First-principles data

At the r2SCAN+rVV10 level, Rh(111) on WB(112) (α-MoB structure) (remark: this method failed its lab check) shows a work of separation of 4.89 J/m², a work of adhesion (at most twice the metal's surface energy) of 4.89 J/m² and a contact angle of 34 degrees.

According to DFT (r2SCAN), Mg substituting for In at the Au(001)/InP(001) interface (0.72×10¹⁴ cm⁻²) (remark: an idealized interface; this method failed its lab check on Si and Ge) has a shift of the electron barrier (doped less clean) of 0.09 eV.

According to HSE06 with spin–orbit coupling, the junction between Al₀.₀₆₂₅Ga₀.₉₃₇₅As₀.₅P₀.₅ and In₀.₁₈₇₅Al₀.₇₅Ga₀.₀₆₂₅P, coherently strained to (001)-oriented AlAs₀.₂₅P₀.₇₅ has an electron barrier from the first layer into the second of -0.467 eV, a hole barrier from the first layer into the second of 0.692 eV, a calculated first layer's gap of 1.984 eV and a calculated second layer's gap of 2.208 eV.

At the r2SCAN+rVV10 with HSE06 band edges level, TlI(010) (Cmcm) grown on SiC(111)B (F4̄3m) shows a valence offset (film less substrate) of -0.16 eV.

At the HSE06 with spin–orbit coupling level, the junction between Hg₀.₂₅Cd₀.₇₅S and Zn₀.₀₆₂₅Mg₀.₉₃₇₅Se, coherently strained to (001)-oriented InP shows an electron barrier from the first layer into the second of 1.435 eV, a hole barrier from the first layer into the second of 0.362 eV, a calculated first layer's gap of 1.602 eV and a calculated second layer's gap of 3.398 eV.

At the HSE06 with r2SCAN's spin-orbit shift level, a vertical MoTeS/MoTe₂ heterostructure of monolayers shows a calculated lower sheet's gap of 1.367 eV and a calculated upper sheet's gap of 1.490 eV.

At the r2SCAN+rVV10 with HSE06 band edges level, GeO₂(101̄0) (P3₁21) grown on ScAlN₂(100) (Pmc2₁) [wurtzite (11-20)] shows a valence offset (film less substrate) of -2.07 eV and a conduction offset (film less substrate) of -0.84 eV.

According to r2SCAN+rVV10, Fe(110) on a CoO-ended PtCoO₂(011̄1) substrate has a work of separation of 3.14 J/m², a work of adhesion (at most twice the metal's surface energy) of 3.14 J/m², a contact angle of 84 degrees and a spacing of 1.16 Å.

At the DFT (r2SCAN) level, Pd in contact with GaAs(110) shows an interface energy of -1.61 J/m².

At the r2SCAN with hybrid band edges level, the interface between Ta₂Zr₂O₉ and Ge₇Sn (remark: a learned potential made the glass; this method failed its lab check) shows an electron barrier of 2.338 eV and a hole barrier of 3.195 eV.

According to HSE06 with spin–orbit coupling, the junction between AlAs₀.₂₅Sb₀.₇₅ and In₀.₁₈₇₅Al₀.₂₅Ga₀.₅₆₂₅Sb, coherently strained to (001)-oriented GaSb has an electron barrier from the first layer into the second of -0.082 eV, a hole barrier from the first layer into the second of -0.493 eV, a calculated first layer's gap of 1.380 eV and a calculated second layer's gap of 0.806 eV.

At the DFT (r2SCAN) level, crystalline Nb3HfN4 on amorphous HfO2 with 7 O/nm² between them (remark: a learned potential made the glass; this method failed its lab check) shows an effective work function of 5.250 eV.

According to r2SCAN with HSE06 band edges, a crystalline Pt₃Ti gate on Al₂O₃, with 7 interfacial O atoms per nm² (remark: a learned potential made the glass; doubtful) has a hole barrier of 2.403 eV.

According to r2SCAN+rVV10 with HSE06 band edges, SrCaGe(100) (Pnma) with a Nb₃B₄(001) (Immm) overlayer (remark: this method failed a lab check: a barrier's change between two metals on one substrate) has an electron barrier of 0.49 eV and a hole barrier of 0.37 eV.

At the r2SCAN+rVV10 with HSE06 band edges level, GeSe(100) (Pnma) with a TiSi₂(021) (Cmcm) overlayer (remark: this method failed a lab check: a barrier's change between two metals on one substrate) shows an electron barrier of 0.74 eV and a hole barrier of 0.59 eV.

According to a dielectric-dependent hybrid with spin–orbit coupling, the junction between β-AlGaO₃ and β-Al₀.₂₅Ga₁.₇₅O₃, coherently strained to (010)-oriented β-Al₀.₂₅Ga₁.₇₅O₃ (remark: this method failed a lab check: barrier for holes) has a hole barrier from the first layer into the second of -0.044 eV.